Calculated properties

r2SCAN+rVV10 run on Hf(OMe)4 adsorbed on hydroxylated anatase TiO2(001), with 4.7 terminal OH per nm², molecularly adsorbed at 0.78 per nm² (remark: the real surface's reconstruction is left out) finished: min. d(Hf–O), adsorbate Hf to surface O = 2.12 Å, min. d(O–Ti), adsorbate O to surface Ti = 2.02 Å, maximum change in Hf–O bond length upon adsorption = 0.250 Å, maximum change in C–O bond length upon adsorption = 0.040 Å
r2SCAN+rVV10 run on Hf(NMe2)4 adsorbed on hydroxylated rutile SnO2(110), with 4.7 terminal OH and 4.7 bridging OH per nm², coverage 0.78 per nm², intact (remark: the gap nearly closes, so it's sensitive to the cell and method; at best metastable, as a reacted form is lower in r2SCAN+rVV10) finished: min. d(Hf–O), adsorbate Hf to surface O = 2.24 Å, shortest O-H···N hydrogen bond length, from surface H to acceptor N = 1.99 Å, maximum change in Hf–N bond length upon adsorption = 0.131 Å, maximum change in C–N bond length upon adsorption = -0.011 Å
r2SCAN+rVV10 run on HfCl4 on am-InGaZnO4 with a surface OH concentration of 6.9×10¹⁴ cm⁻², molecularly adsorbed at 0.86 per nm² (remark: one small patch, and a learned potential made the glass; the surface is metastable, as it has a lower form; a bond of the surface opens) finished: min. d(Hf–O), adsorbate Hf to surface O = 2.00 Å, shortest O-H···Cl hydrogen bond length, from surface H to acceptor Cl = 2.02 Å, maximum change in Hf–Cl bond length upon adsorption = 0.242 Å
r2SCAN+rVV10 run on Hf(OMe)4 adsorbed on amorphous Al2O3 with 7.2 OH per nm², molecularly adsorbed at 0.90 per nm² (remark: partly dissociated, with a bond stretched by over 18%; one small patch, and a learned potential made the glass; the surface is metastable, as it has a lower form; a bond of the surface opens) finished: min. d(Hf–O), adsorbate Hf to surface O = 2.19 Å, min. d(O–Al), adsorbate O to surface Al = 1.78 Å, min. d(H···O), H-bond with surface O-H as the donor = 2.27 Å, maximum change in Hf–O bond length upon adsorption = 0.418 Å, maximum change in C–O bond length upon adsorption = 0.029 Å